Simulation summary

Formula, Symmetry, System, Functional, Remark, Hole effective mass (harmonic mean over directions) [m_e]
Mo2VReS8, Imm2, +2.4% biaxial strain parallel to (010), r2SCAN+D3(BJ), doubtful: the gap is so narrow that the bands may be inverted, 0.724
Rb4CuAu3O8, Cm, at 1.5 GPa, r2SCAN, doubtful, 2.354
MgNbOsAl, F-43m, -, vdW-DF, doubtful, 0.517
InGeTe3, R-3, -, TM, doubtful, 0.348